Calculated properties

Li2ZnSiSe4 [No. 31] by HSEsol -> theoretical E_gap 2.96 eV
KAlSiS4 [No. 82] by r²SCAN -> theoretical E_gap 4.08 eV
Sr-Mg-Bi compound SrMg2Bi2 [No. 164] by r²SCAN -> average volume per atom 32.1 Å³/atom
thallium tin iodide Tl6SnI10 [No. 146] by r2SCAN+rVV10 -> E_form -0.61 eV per atom